{"formula": "polar orthorhombic (Pca21) HfO2 with Gd on 6.25% of the cation sites and compensating vacancies on 1.56% of the O sites", "case": "clamped to the polar phase's (001) plane at +3% biaxial strain, in its own lowest orientation, one quasi-random Hf30Gd2O63 cell", "xc": "r2SCAN+rVV10", "mean atomic charge of Gd from Bader analysis [e]": 2.21, "mean atomic charge of Hf from Bader analysis [e]": 2.73, "mean atomic charge of O from Bader analysis [e]": -1.37}
{"formula": "zincblende GaAs", "case": "W at an interstitial site, charge +2, spin 1, about C3v symmetry, nucleus: Ga with 4 As at 2.38 to 2.53 Å and 1 W at 2.69 Å, 2.69 Å from the atom with the most spin, mean of 3 alike", "xc": "PBEsol on HSE06 geometries", "remark": "the isotropic part lacks core polarization", "A_iso(⁶⁹Ga) [MHz]": -26.7, "⁶⁹Ga anisotropic hyperfine parameter b (A∥ = a + 2b) [MHz]": -1.47}
{"formula": "Si-O bond breaking by H2O in the water-solvated Si(OH)2F-OSiH3 cluster model of SiO2", "case": "1 extra explicit H2O, pure water, associative mechanism", "xc": "LC-ωPBE-D3(BJ)/SMD//B3LYP-D4", "remark": "this method missed its lab check; in ωB97M-V/SMD it lies below a neighboring minimum, so is no barrier from that side", "G_rel of the 3rd TS (Si-O bond-breaking step, T = 25 °C, zero at isolated reactants) [kJ mol⁻¹]": 52.7}
{"formula": "ScHBr2 + BH3 → ScH2Br + BH2Br (gas-phase ligand exchange)", "xc": "ωB97M-V//ωB97X-D3(BJ)", "remark": "not checked against measurements", "heat of reaction ΔH at 298 K [kJ mol⁻¹]": 134.8, "ΔG_r at 1 bar and 100 °C [kJ mol⁻¹]": 129.5, "ΔG_r at 1 bar and 200 °C [kJ mol⁻¹]": 127.7, "ΔG_r at 1 bar and 300 °C [kJ mol⁻¹]": 125.7, "ΔG_r at 1 bar and 400 °C [kJ mol⁻¹]": 123.6}
{"formula": "reaction SiH2I2* → SiHI2* + H* on Si-terminated IrSi(011) (axes b < a < c) precovered with 4.4 PF3 per nm²", "case": "A = 1.57 nm²", "xc": "RPBE//rev-vdW-DF2", "remark": "the barrier may be too low, as DFT didn't follow the whole path; the reactant is unbound in this method, so this means little", "activation energy (E_a) relative to the adsorbed reactant state [eV]": 2.46}
{"formula": "clean InAs(111)B(2×2) slab", "case": "reaction Si2H6(g) → SiH3* + SiH3* (dissociative adsorption) at two atoms of one trimer (bare As and bare As), surface supercell of 1.92 nm²", "xc": "transition-state theory on HSE06-D3(BJ)//r2SCAN+rVV10", "remark": "r2SCAN+rVV10 missed its lab check on barriers", "log10 of the reaction rate per free site in s⁻¹ from the gas at 1 Torr and 400 °C": -8.0, "log10 of the reaction rate per free site in s⁻¹ from the gas at 1 Torr and 550 °C": -6.1, "log10 of the reaction rate per free site in s⁻¹ from the gas at 1 Torr and 700 °C": -4.7, "log10 of the rate coefficient in s⁻¹ for crossing the barrier out of the adsorbed state at 400 °C": -2.4, "log10 of the rate coefficient in s⁻¹ for crossing the barrier out of the adsorbed state at 550 °C": 0.3, "log10 of the rate coefficient in s⁻¹ for crossing the barrier out of the adsorbed state at 700 °C": 2.2}
{"formula": "the aqueous cleavage of the Si-O bond of Si(CH2NH2)(OH)2-OSiH3 (a cluster model of a low-k film or a silane's monolayer) by F⁻", "case": "3 further explicit waters, etchant at 1 mol/L, associative path", "xc": "ωB97M-V/SMD//B3LYP-D4", "remark": "this method missed its lab check", "gas-phase electronic energy component of the Gibbs free energy of activation at 25 °C [kJ mol⁻¹]": -91.1, "contribution of implicit solvation to the free energy of activation at 25 °C [kJ mol⁻¹]": 70.4, "ZPE contribution to ΔG‡ at 25 °C [kJ mol⁻¹]": 16.4, "thermal enthalpy contribution to the Gibbs free energy of activation at 25 °C [kJ mol⁻¹]": -6.2, "entropic contribution (−TΔS‡) to the Gibbs free energy of activation at 25 °C [kJ mol⁻¹]": 68.4}
{"formula": "O interstitial near the interfaces of Hf0.5Zr0.5O2 on SiO2 on Si(001)", "case": "0.2 Å into the amorphous SiO2 from interface 3, the second interface of SiO2 with Hf0.5Zr0.5O2, bonded to 1 Hf + 2 Si at charge -2, Fermi level at the VBM of Si, against O2 molecules", "xc": "HISS", "remark": "one site in one model; not checked against measurements", "E_form(q = -2) [eV]": -1.36}
{"formula": "V2AlC", "sg": "#194", "case": "vacancy-mediated migration of K, substituting for Al, as a complex with a vacant Al site", "xc": "PBEsol on r2SCAN geometries", "remark": "not checked against measurements; activation energies built on it missed their lab check", "migration energy in the (001) plane [eV]": 1.23, "highest transition-state energy among the impurity hops, referenced to the ground-state impurity–vacancy complex [eV]": 1.23}
{"formula": "the reaction HI* → H* + I* on Si-terminated NiSi2(111) precovered with 6.9 I per nm²", "case": "1.15 nm² cell", "xc": "harmonic transition-state theory on RPBE//rev-vdW-DF2", "remark": "any barrier to entering the layer is left out", "log10(reaction probability per collision from the gas) at 300 °C, site blocking by the layer ignored": -10.6}
{"formula": "uncovered (0001) face of ruthenium", "case": "band of the wag of H bonded to Ru and Si (the higher in wavenumber of 2 such; one mode per cell) at the reacting site before the step Cl* + SiH3* → SiH3Cl (earlier: SiH3Cl dissociates at its bond to Cl), simulation cell of 1.0 nm²", "xc": "r2SCAN+rVV10", "participation of the named motion in the band [%]": 72}
{"formula": "a-Ga2O3", "case": "O atom (bonded to 3 Ga; 3.42 Å from the defect) at an O vacancy with one H 2.5 Å away (charge -1; as H on metal; the missing O was bonded to 3 Ga; the metals nearest to the vacant site are Ga at 1.1 Å, Ga at 1.6 Å, Ga at 2.5 Å, Ga at 3.1 Å and Ga at 3.4 Å)", "xc": "r²SCAN", "remark": "such values missed their lab check; a learned potential made the glass; metals trap two of the electrons", "oxygen-17 quadrupolar coupling C_Q [MHz]": 5.97, "EFG tensor asymmetry": 0.46}
{"formula": "zincblende InP", "sg": "#216", "case": "W incorporated on the In sublattice, total magnetization (μB): 2 for q = +1, 1 for q = 0", "xc": "HSE", "offset ΔQ of the potential energy curve minima for charge states +1 and 0 [amu^½ Å]": 1.36, "largest atom displacement on changing charge state, +1/0 [angstrom]": 0.04}
{"formula": "shorted capacitor of monoclinic (P21/c) ZrO2 (001) between RuAl(110) electrodes", "case": "8 cation planes thick, clamped to the polar phase's lattice, twofold axis a along the polar phase's long axis, CsCl-type RuAl strained to fit the film, abrupt single-domain model", "xc": "TASK on r2SCAN+rVV10 geometries", "remark": "not checked against measurements", "absolute value of the out-of-plane field E_z in the film [MV/cm]": 0.4}
{"formula": "bare Ir(111)", "case": "band of the in-plane vibration of H bonded to three Ir (the higher in wavenumber of 2 such; one mode per cell) at the reacting site before the step NMe2* + H* → HNMe2 (earlier: HNMe2 dissociates at a bond to H), 1.0 nm² cell", "xc": "r2SCAN+rVV10", "remark": "such values missed their lab check in r2SCAN+rVV10", "harmonic frequency ω [1/cm]": 770, "vibrational wavenumber in the harmonic approximation with hydrogen exchanged for deuterium [1/cm]": 545}
{"formula": "α-GeSe", "case": "Pt incorporated on the Ge sublattice, under the most favourable growth conditions for the dopant, Δμ_Pt = -1.43 eV and Δμ_Ge = 0 eV relative to the elemental phases", "xc": "r2SCAN+rVV10 with HSE06 band edges", "remark": "not checked against measurements", "defect formation energy ΔH_D,q (q = 0, E_F = E_V) [eV]": 2.26, "defect formation energy ΔH_D,q (q = -1, E_F = E_V) [eV]": 3.26, "defect formation energy ΔH_D,q (q = -2, E_F = E_V) [eV]": 3.80, "defect formation energy ΔH_D,q (q = -3, E_F = E_V) [eV]": 5.08, "formation energy ΔE_f with the Fermi level at the center of the bandgap [eV]": 2.26}